Simulation summary

r2SCAN run on SrMg3GeN4 in I41/a, no. 88 finished: electron effective mass in the ab plane = 0.26 m₀, m_e* along c = 0.28 m₀
r²SCAN + spin-orbit coupling run on Na2InAsTe4 in P2/m, no. 10 finished: valence-band spin splitting = 0.00 meV, spin-splitting coefficient α_VB = 0.00 eV Å, conduction-band spin splitting = 0.00 meV, CB spin-splitting coefficient α = 0.00 eV Å